compound, case, theory, remark, result
Al substituting for W at the tetragonal WSi2(110)/Ta-terminated WC-type TaN(0001) coincidence interface, "one solute atom per 0.71 nm², with TaN strained 3.1% and 2.3% to fit a 4:9 surface-cell match at 0.2° rotation", r2SCAN, "not checked against measurements; an idealized interface, with no sites tried inside the TaN; the host has moments that may be an artifact; the conductor would break within itself first", impurity segregation energy to the cleaved TaN face from substitutional solution in bulk WSi2 (negative favours segregation) -2.93 eV
"WSi2 (C11b), (114)[1-10] symmetric tilt GB, S on Si site", one segregated atom for every 0.82 nm² of boundary, r2SCAN, not checked against measurements, "solute segregation energy to the free surface of WSi2, substitutional bulk reference, no migration to another surface site after cleavage (negative favours segregation) -2.82 eV"